DFT results

Task: estimate the r²SCAN+U shifted to the HSE06 gap result for monoclinic Ca₂ScMoO₆ [C2/m].
Answer: calculated onset–gap separation (E_onset − E_gap) 1.14 eV, energy at which direct absorption first reaches 10 per micrometre 3.24 eV, absorption coefficient at 589 nm from direct transitions 0.60 per μm and ideal solar cell efficiency for a 0.5 μm thick absorber with direct absorption only 9.7 %